First-principles data

At the QSGW level, alpha-gallium oxide [R$\bar{3}$c] shows a calculated E$_g$^dir of 6.247 eV. When it is measured, the smallest direct gap is 5.32 eV (corundum). At the HSE06@PBE level, α-boron oxide (+3% uniaxial strain along [0001]) shows a calculated E$_g$^dir of 8.737 eV. At the vdW-DF level, chlorine azide (N$_3$Cl) [Cmc2$_1$] (at 1 GPa) shows a calculated E$_g$^dir of 1.807 eV. According to MN15, AlLaS$_3$ [R$\bar{3}$c] (+3% uniaxial strain along [1-100]) (remark: doubtful: the cells may differ in a second way, such as a distortion that only some of them made, so their differences needn't come from the stated change) has a calculated E$_g$^dir of 4.129 eV.